Within HSE06 with spin-orbit coupling, Pb3O4 in #55 is found to have a calculated E_gap of 1.82 eV. Experimentally, Pb3O4 (red lead, P42/mbc) has a band gap of 2.14 eV.
Within DFT-HSE06, Mn3NbO8 in #1 is found to have a cell volume per atom of 9.9 Å^3/atom.
Within r2SCAN+rVV10, LiGa2AlTe3 in P2/c is found to have a bulk modulus B0 of 39 GPa.
Within DFT-PBEsol, a (110) slab of Zr2MoN2 in #139 is found to have a work function Φ of 2.94 eV.
Within r2SCAN+rVV10, a (35-1) slab of Sc2Zr8Ir9AuSb10 in #8 (remark: may be polar) is found to have an E_surf of 1.90 J/m².
BaHf2N3 in #164 was studied in DFT-r2SCAN, where its ωp,mid/ωp,max (principal values) equals 1, its flat-surface solar absorptance equals 55 %, its T_vis (daylight, 10 nm thick film) equals 86 %, its plasmonic figure of merit −ε′/ε″ at 633 nm equals 0.00, its power reflection coefficient at 633 nm equals 15 % and its polarization-dependent reflectance difference (633 nm) equals 3 points.
NaCaMgSbSe in P3m1 was studied in DFT-r2SCAN, where its bulk modulus B0 equals 40 GPa.
Within DFT-r2SCAN, a (01-15) slab of Pb2ZrTiO6 in #160 is found to have an E_surf of 1.07 J/m².
Within DFT-r2SCAN, a (01-11) slab of GeSiB38As38 in #143 (remark: may be polar) is found to have an E_surf of 1.74 J/m².
Within r2SCAN+rVV10, Al2Te5 in I4/m is found to have a formation energy of -0.38 eV/atom.
Within r2SCAN+rVV10, Cs2HgSnTe4 in #125 is found to have a net magnetization of 0.00 μ_B/atom.
A (100) slab of ScGaTi2Sn2Nb2O16 in #3 was studied in DFT-r2SCAN, where its E_surf equals 1.82 J/m².
Within DFT-r2SCAN, Pd3AuO4 in #65 is found to have a formation energy of -0.42 eV/atom.
AlTiBO5 in P21/c was studied in r2SCAN+U, where its formation energy equals -3.13 eV/atom.
Within DFT-r2SCAN, Zn15Al4O20 in #82 is found to have a formation energy of -1.94 eV/atom.
AcZnIn in P63mc (spin-orbit: if heavy) was studied in the Boltzmann equation for a metal (on r2SCAN's electron-phonon coupling, with PBEsol's spin-orbit correction), where its r2SCAN electron-phonon resistivity at 300 K, SOC-corrected where applicable equals 53.29 μΩ·cm, its lowest principal value of ρe-ph at 300 K from r2SCAN with any correction for spin-orbit interaction equals 39.47 μΩ·cm, its r2SCAN electrical resistivity anisotropy ratio (max/min, including any SOC correction) equals 4.51, its electron λ_mfp (300 K, r2SCAN, any SOC correction applied) equals 30.4 nm, its electron mean free time in the Drude model at 300 K equals 34.7 fs and its line resistivity at 8 nm linewidth and 300 K (square cross-section, r2SCAN with any spin-orbit coupling correction) equals 112.3 μΩ·cm.